DFT results

At the PBEsol level, Ba$_{4}$Li$_{3}$AgSb$_{4}$ (No. 44) shows a bulk modulus K of 36 GPa.
At the HSE06 level, InAlBP3 (P3m1) shows a bulk modulus K of 91 GPa.
According to PET-OMat-S (machine-learned potential), Sc3Te2S2 (C2/m) has a bulk modulus K of 55 GPa.
At the SevenNet-0 (machine-learned potential) level, Mo$_{2}$IrZn (No. 123) shows a bulk modulus K of 253 GPa.